First-principles data

Q: What does DFT-r2SCAN give for HfRh3 [Pm-3m] (-2.4% biaxial strain in the (001) plane)?
A: The density of states within about 0.2 eV of the Fermi energy is 0.823 states/eV per atom, the avg. Fermi velocity vF is 4.612 10⁵ m/s, the strain energy is 20.83 meV atom⁻¹ and the average in-plane stress (tensile positive) is -9.567 GPa.